We ran r2SCAN+D3(BJ) on a substitutional Ge impurity at the In site in Au$_2$InAl$_3$ (space group P$\bar{4}$m2) (1 in 4) and found that its density of electronic states g(E) within roughly 0.4 eV on either side of the Fermi level is 0.268 states/eV per atom. When TaW$_3$S$_7$Se (space group Cm) is calculated with r2SCAN+D3(BJ), the density of electronic states g(E) within roughly 0.4 eV on either side of the Fermi level is 0.248 states/eV per atom. When Hf$_2$TiSnTe$_6$S$_2$ (space group P2/m) is calculated with vdW-DF-cx, the density of electronic states g(E) within roughly 0.4 eV on either side of the Fermi level is 0.373 states/eV per atom. When Ca$_3$MnCo$_2$Ru$_3$P$_6$ (space group F222) is calculated with DFT-r2SCAN, the density of electronic states g(E) within roughly 0.4 eV on either side of the Fermi level is 0.397 states/eV per atom.